Computed values

In4P2SbAs (P-4m2), 2 + 2 superlattice / r2SCAN meta-GGA / formation energy -0.31 eV per atom
Cu₃PtNiCo (P3m1, trigonal), 1/1 SL / MACE-MPA-0 (machine-learned potential) / shear modulus (Hill average) 63.80 GPa / Young's modulus (Hill average) 169.7 GPa / elastic constant C11 290.5 GPa / elastic constant C12 129.7 GPa / elastic constant C13 94.51 GPa / elastic constant C33 282.7 GPa